Simulation summary

LaGdO3 (Pnma), site: Gd by r2SCAN+U, at the ground state's structure -> estimated E_C − E_5d(Ce³⁺) 0.60 eV
Cu15BeB16PSe31 (P1) by r2SCANh -> computed E_g 2.21 eV
orthorhombic B18Pt2ScTi10 (Cmmm) by r²SCAN -> E_f -1.10 eV per atom
orthorhombic AcNb3O9 (Pna21) by r²SCAN -> E_f -3.15 eV per atom
triclinic Cu3Ga4Se8(110) slab (P1) by r²SCAN -> r2SCAN E_ads(H2O, molecular) -0.94 eV
monoclinic Bi2GaO9TiV (Cm) by r2SCAN+rVV10 -> magnetic moment per atom 0.00 Bohr magnetons per atom
monoclinic vanadium pentoxide (C2/m) by r2SCAN+D4 -> modulus of elasticity in shear 28 GPa, Young's modulus 71 GPa
trigonal FeO6Sb2Y (P-31c) by r2SCAN+U -> E_f -2.09 eV per atom
cubic ordered MgSe0.75S0.25 (Pm-3m) by r2SCAN+rVV10 -> magnetic moment per atom 0.00 Bohr magnetons per atom
rhombohedral Hg3N4Ti6(0001) slab (R-3m) by GGA-PBEsol -> WF 4.61 eV
rhombohedral Bi3K4O12Sb (R3) by the study of doping limits (r2SCAN, against HSE06's band edges) -> n-type dopability limit below the conduction-band minimum (CBM) -0.28 eV
cubic CoCuGaZn(331) slab (F-43m) by r²SCAN -> surface formation energy 1.46 J/m2
monoclinic magnesium metasilicate (C2/m) by GGA-PBEsol -> modulus of elasticity in shear 84 GPa, Young's modulus 208 GPa; vs experiment: MgSiO3 (perovskite, Pnma): shear modulus 184.2 GPa (298 K, Voigt-Reuss-Hill average); MgSiO3 (phase not stated): Young's modulus 90 GPa (ceramic)
tetragonal F4Tl2V (I4/mmm) by r2SCAN+U -> elongation of the Wulff shape 1, ECS flatness 2.8, largest {hkl} Wulff area fraction 57 %, mean surface energy of the equilibrium morphology 0.27 J/m2, energy of formation of a 5 nm nanocrystal -2.350 eV per atom, Wulff crystal sphericity 0.76
rhombohedral LuMoO12P3(10-10) slab (R3c) by r²SCAN -> surface formation energy 0.87 J/m2
hexagonal Ga2N4Zn3 (P63/mmc) by r²SCAN -> modulus of elasticity in shear 82 GPa, Young's modulus 212 GPa
orthorhombic BaN4Si2Sr (Cmc21) by HSE -> computed E_g (direct) 4.18 eV
trigonal B13C3N12 (P-3m1) by r2SCANh -> magnetic moment per atom 0.00 Bohr magnetons per atom
monoclinic GeInO10TiTl3 (P21/m) by HSE -> computed E_g (direct) 1.89 eV, computed energy gap including spin-orbit interaction 1.51 eV, ρ_calc 8.19 g cm⁻³, energy relative to competing phases 69 meV per atom
TaWMoAl (Pmmm), (112) surface by r²SCAN -> surface formation energy 2.94 J/m2
triclinic Ag3Al5S9(100) slab (P1) by r2SCAN+rVV10 -> surface formation energy 0.41 J/m2
cubic InPd (P213) by r²SCAN -> incompressibility 124 GPa
tetragonal As2In5Mg2P8Si2Tl (P-421m) by r²SCAN -> E_f -0.38 eV per atom
monoclinic Bi8Ni4Pb4Tl (Pm) by r²SCAN -> E_f -0.01 eV per atom